DFT results

With LDA, we obtain for ordered PtSe1.5S0.5 in #164 a density of states N(E) averaged over approximately EF ± 0.4 eV of 0.208 states/eV per atom. With r2SCAN, we obtain for La1 N1 O2 Sc2 in #164 a density of states N(E) averaged over approximately EF ± 0.2 eV of 0.184 states/eV per atom. With r2SCAN+D3(BJ), we obtain for iodine replacing sulfur (site 3 of 3) in Hf2 Pt1 S6 in #164 (1 out of 24) a calculated max. energy gap near EF of 0.850 eV and a calculated highest occupied to lowest unoccupied eigenvalue gap of 0.000 eV. Calculations on a neutral missing tungsten atom in Ru1 Ta2 W1 in #225 (32 atoms per supercell, pure elements as reference) with PET-MAD-S 1.6 (machine-learned potential) yield a formation energy of 1.56 eV. Calculations on the (110) surface of Ni4CuAl3 in P4/mmm (6.1 Å film) with HSE06 yield a work function of 4.84 eV. With AM05, we obtain for a neutral missing silicon atom (site 4 of 6) in Ge1 Si6 Sn5 in #8 (36 atoms per supercell, pure elements as reference) (remark: doubtful: it includes the strain energy of another functional's geometry) a formation energy of 0.68 eV. With LDA, we obtain for the Co1 Sn1 Zn1 (100) surface in #40 (d_slab = 10.3 Å) a calculated energy gap of 0.00 eV. With PBEsol, we obtain for the Ca2 Ir1 Mg3 (10-10) surface in #194 (d_slab = 15.3 Å) a work function of 2.97 eV. Calculations on Ag6 Cl1 F3 Mo2 O7 in #156 with rMS-RPBEl yield a calculated max. energy gap near EF of 1.819 eV and a calculated highest occupied to lowest unoccupied eigenvalue gap of 1.819 eV. With AM05, we obtain for a neutral Sc vacancy in ScAuO3 in Cmmm (30-atom cell, from the pure elements) (remark: doubtful: it includes the strain energy of another functional's geometry) a formation energy of 12.58 eV. With HISS, we obtain for Ir substituting for Ni in BaNiO3 in P63mc (1 in 6) (remark: doubtful) a calculated max. energy gap near EF of 2.766 eV. With r2SCAN+D4, we obtain for the anti-K2NiF4-type K4OBr2 (100) surface (d_slab = 7.7 Å) a calculated energy gap of 1.18 eV. Calculations on the (10-11) surface of YAgSSe in R-3m (11.2 Å film) with PET-MAD-S 1.6 (machine-learned potential) yield a surface energy σ of 0.82 J/m². Calculations on the Ag1 Se5 Sn4 (110) surface in #87 (d_slab = 13.0 Å) with r2SCAN+D3(BJ)+SOC yield a calculated energy gap of 0.00 eV. With vdW-DF-cx, we obtain for a film with its surfaces parallel to the (0001) planes of Hf1 Si2 (thickness ~11 Å, Nb replacing the outermost Hf atoms) a density of states N(E) averaged over approximately EF ± 0.2 eV of 0.638 states/eV per atom. Calculations on the Cu1 Ir1 Zr1 (100) surface in #63 (d_slab = 4.2 Å) with HSE03 yield a calculated energy gap of 0.00 eV. With PBEsol, we obtain for As substituting for Si (next to 4 Ir and 1 Si) in La2Ir3RhSi4 in C222 (1 in 12) a density of states N(E) averaged over approximately EF ± 0.4 eV of 0.423 states/eV per atom. With PBEsol, we obtain for AgZnAsO4 in I-4 a bulk modulus B0 of 48 GPa. With r2SCAN, we obtain for Br1 C2 Cs1 N2 Ni1 in #139 a heat of formation of -0.49 eV/atom. Calculations on antimony replacing titanium in Ag1 S4 Sc1 Ti1 in #74 (1 out of 4) with PBEsol (remark: doubtful) yield a total magnetization of the cell of 0.204 μ_B and a largest local magnetic moment (spin contribution) of 0.035 μ_B. Calculations on SrMgPd2Ga in I-4m2 with r2SCAN+SOC yield a heat of formation of -0.65 eV/atom. With PBEsol, we obtain for a film with its surfaces parallel to the (101) planes of Co2 Mo1 Ti3 (around 9 Å thick, {310} surface in the parent cubic setting, substitutional Ru on the outermost Co sites) a density of states N(E) averaged over approximately EF ± 0.2 eV of 1.070 states/eV per atom, a spin polarisation near the Fermi level of 2.60 % and a largest local magnetic moment (spin contribution) of 0.078 μ_B. Calculations on the (100) surface of Pt8Sn in I4/mmm (8.4 Å film) with r2SCAN yield a calculated energy gap of 0.00 eV. Calculations on a neutral N vacancy in ZrWN in P4/nmm (24-atom cell) with r2SCAN+D3(BJ)-ATM yield a density of states N(E) averaged over approximately EF ± 0.4 eV of 0.727 states/eV per atom.